According to transition-state theory on HSE06-D3(BJ)//r2SCAN+rVV10, the reaction Hf(NO3)4 → Hf(NO3)3* + NO3* at a full inhibitor layer of (dimethylamino)trimethylsilane (bound by SiMe3(NMe2) + H* → SiC3H9* + C2H7N; 2.5 per nm²), less one molecule per cell, on amorphous HfO2 with 6.7 OH/nm² (A = 1.19 nm², P = 10 Pa) (remark: not checked against measurements; one patch of a glass that a learned potential made; the product can fall back, so it assumes a further step that takes 1 s; with estimated vibrations) has a common logarithm of the net per-site reaction rate in s⁻¹ at 150 °C, competition from other reactions ignored of 1.0, a common logarithm of the net per-site reaction rate in s⁻¹ at 250 °C, competition from other reactions ignored of 1.1 and a common logarithm of the net per-site reaction rate in s⁻¹ at 350 °C, competition from other reactions ignored of -0.5.